At the HSE06 level, SbGa2Al3As6 (P3m1) shows an average volume per atom of 24.5 Å³ per atom.

At the r2SCAN level, Cu3AsS4 (P-43m) (+0.8% biaxial strain in the (001) plane) shows a mean density of states in a window of roughly ±0.2 eV centred on E_F of 0.285 states/eV per atom, a strain energy of 0.680 meV per atom and a mean biaxial stress (tension positive) of 0.702 GPa.

According to LDA, B2 cobalt aluminide (+1% biaxial strain in the (111) plane) has an average volume per atom of 11.0 Å³ per atom.

At the optB86b-vdW level, ZrSn2S2Se4 (P3m1) shows a computed E_gap of 0.44 eV.

According to r2SCAN, Ti4CuZn (P4/mmm) has a mean density of states in a window of roughly ±0.4 eV centred on E_F of 0.794 states/eV per atom and a highest Γ-point phonon frequency of the simulation cell of 294.1 cm^-1.

According to PBEsol, Mg2HfO4 (C2/m) has a computed direct gap E_g,dir of 3.832 eV.

At the HSE06 level, Li2ScTlS2Se2 (P1) (-2.25% uniaxial strain along [010]) shows a cell parameter a of 5.925 Å, a b lattice parameter of 5.749 Å, a c of 7.147 Å, a D_calc of 4.051 g/cm³, a mean nearest-neighbor separation of 2.488 Å and a shortest Tl nearest-neighbour distance of 2.554 Å.

According to r2SCAN, Zr2GaSb3 (P-4m2) has a lowest zone-center optical phonon frequency (negative if imaginary) of 83.56 cm^-1.

According to PBEsol, GaAl2N3 (P4/nmm) (-2.4% biaxial strain in the (110) plane) (remark: without LO-TO splitting) has a highest Γ-point phonon frequency of 844 cm^-1.

According to HSE06, La6MoO12 (R-3) has a computed direct gap E_g,dir of 3.760 eV.

According to HSE12+SOC, SrLuAgSe3 (Cmcm) has an average volume per atom of 25.2 Å³ per atom.

At the SevenNet-0 (machine-learned potential) level, BaMgGaSn2 (I-4m2) shows a Hill shear modulus of 4.38 GPa, a Hill-averaged Young's modulus of 12.58 GPa, an elastic constant C11 of 43.55 GPa, an elastic constant C12 of 22.56 GPa, an elastic constant C13 of 30.28 GPa and an elastic constant C33 of 45.57 GPa.